## LaNpN3 in #62
r²SCAN results
electron effective mass m_e* along the c direction: 1.1 m_0
electron effective mass along the a axis: 1.3 m_0
electron effective mass along b: 1.3 m_0

## C38H30Ge2O2Pt in #2
r2SCAN+rVV10 results
electron effective mass along a direction 12° from [100]: 11 m_0
effective mass m_n* for electrons 16° away from [1−10]: 33 m_0